Simulation summary

With ωB97M-V/SMD//B3LYP-D4, we obtain for the aqueous cleavage of the Si-O bond of Si(OSiH3)2Cl-OSiH3 (a cluster model of SiO2) by H3PO4 (3 further explicit waters, etchant at 1 mol/L, associative path) (remark: this method missed its lab check) a maximum Gibbs energy rise from the reactants or any minimum to a later transition state at 25 °C of 79.3 kJ mol⁻¹, a log₁₀(k$_{TST}$/s⁻¹) per bond (25 °C, [etchant] = 1 M) of -1.1 and a common logarithm of the per-bond second-order rate constant k$_2$ in L mol⁻¹ s⁻¹ (Eyring theory, 25 °C, infinite dilution) of -1.1. Calculations on the oxidation of the Ge-H bond in the SiGe cluster model Ge(GeH$_3$)$_2$(SiH$_3$)-H by aqueous peracetic acid (one-step oxidation pathway at c$_{etchant}$ = 1 M, model with 3 additional explicit H₂O) with ωB97M-V/C-PCM//B3LYP-D4 (remark: this method missed its lab check; B3LYP-D4 and ωB97M-V disagree, so the saddle may be misplaced; probably too high, as this functional overestimates saddles with a long O-O bond; ωB97M-V's barriers for Ge and SiGe are far above those from measured etch rates) yield a maximum Gibbs energy rise from the reactants or any minimum to a later transition state at 25 °C of 140.3 kJ mol⁻¹ and a log₁₀(k$_{TST}$/s⁻¹) per bond (25 °C, [etchant] = 1 M) of -11.8. Calculations on Ge-Si bond oxidation in SiGe (modeled as a GeH(GeH$_3$)(SiH$_3$)-SiH$_3$ cluster) by peracetic acid (PAA) in aqueous solution (one-step oxidation pathway at c$_{etchant}$ = 1 M, model with 3 additional explicit H₂O) with r²SCAN-D4/SMD//B3LYP-D4 (remark: this method missed its lab check; ωB97M-V's barriers for Ge and SiGe are far above those from measured etch rates) yield a maximum Gibbs energy rise from the reactants or any minimum to a later transition state at 25 °C of 70.5 kJ mol⁻¹ and a log₁₀(k$_{TST}$/s⁻¹) per bond (25 °C, [etchant] = 1 M) of 0.4. With DLPNO-CCSD(T)/CBS//B3LYP-D4 plus ωB97M-V/SMD solvation, we obtain for the aqueous cleavage of the B-O bond of BF2-OSi(OH)3 (a cluster model of borosilicate glass) by F⁻ (3 further explicit waters, etchant at 1 mol/L, associative path) (remark: this method missed its lab check; a lower path may exist) a free energy of activation ΔG$_{act}$ (25 °C, max. rise from reactants or any prior minimum, even off-path) of 137.5 kJ mol⁻¹ and a log₁₀(k$_{TST}$/s⁻¹) per bond (25 °C, [etchant] = 1 M) of -11.3.